Computed values

At the r2SCAN+rVV10 level, Pt3Rb2Se4 (space group Fmmm) shows a distance to the next valence band of 0.42 eV.
According to r²SCAN, post-aragonite strontium carbonate (space group Pmmn) has a distance to the next valence band of 0.00 eV.